Calculated properties

[PBEsol] ordered Sn0.5Si0.5O2 (space group P21, No. 4), +0.75% shear, axes [001] and [010]: mean nearest-neighbour (NN) spacing = 1.683 Å, shortest Si–neighbor distance in the first coordination shell = 1.622 Å, maximum distance from Si to its first-shell neighbors = 1.650 Å
[PBE] tantalum pentoxide (space group Pmm2, No. 25): cell length a = 3.866 Å, lattice parameter b = 7.416 Å, lattice parameter c = 6.231 Å, mass density = 8.215 g/cm3, mean nearest-neighbour (NN) spacing = 1.949 Å [lab value: Ta2O5 (α (tetragonal)): density = 8.37 g/cm³ (296 K)]
[HSE06+D3(BJ)-ATM] beta-quartz germanium dioxide: calculated direct gap E_g,dir = 5.352 eV [lab value: GeO2 (rutile, P42/mnm): band gap = 4.68 eV]
[LAK] Ni3Fe5 (space group Cmmm, No. 65) (remark: doubtful: it includes the strain energy of another functional's geometry): formation enthalpy = 0.0 eV/atom
[LDA] Al4P2AsSb (space group Pmm2) (remark: doubtful: it includes the strain energy of another functional's geometry): formation enthalpy = -0.4 eV/atom
[PBE] Pb4PtRh (space group Cmme, No. 67), -1% strain applied along the [100] axis (remark: doubtful): density of states within about 0.4 eV of the Fermi energy = 0.524 states/eV per atom
[PBEsol] zinc metastannate (space group C2/m, No. 12), +1% strain applied along the [010] axis: cell length a = 12.80 Å, lattice parameter b = 3.273 Å, lattice parameter c = 6.058 Å, mass density = 6.262 g/cm3, mean nearest-neighbour (NN) spacing = 1.962 Å, shortest O–neighbor distance in the first coordination shell = 1.918 Å
[r2SCAN] InTaSe2 (space group P-6m2, No. 187): atomic volume = 24 Å³/atom